Simulation summary

ordered GeTe$_{0.25}$Se$_{0.75}$ (Pmn2$_1$, orthorhombic), (210) slab by r2SCAN+rVV10 => specific surface energy 0.33 J/m2
CsSmMnSe$_3$ (Cmcm, orthorhombic), (130) slab by r2SCAN+rVV10 => specific surface energy 0.46 J/m2
ZrSi$_2$O$_6$ (C2/c, monoclinic), (100) slab by DFT-r2SCAN => specific surface energy 1.35 J/m2
LaTeCl (P4/nmm, tetragonal), temperature: 300, grain: 20, mass of: Te, mass: 32.0 by Boltzmann equation in the hybrid HSE06, with Te's mass set to 32 => κ$_C$/(κ$_P$ + κ$_C$) at T = 300 K (phonon BTE, HSE06, mass substitution on one element) 4.47 %, relative contribution of four-phonon processes to the scattering of heat-carrying modes at 300 K, from the HSE06 Boltzmann transport equation with the atomic mass of one element modified 6.6 %, κ$_L$-weighted median phonon MFP at 300 K (HSE06 BTE, one element's atomic mass modified) 13.4 nm, κ$_L$ along a at 300 K (HSE06 BTE, one element's mass changed) 3.45 W/mK, κ$_{ph}$,b (300 K, HSE06 BTE, modified mass for one atomic species) 3.45 W/mK, lattice thermal conductivity along the c axis at 300 K (BTE, HSE06) with the atomic mass of one element altered 2.70 W/mK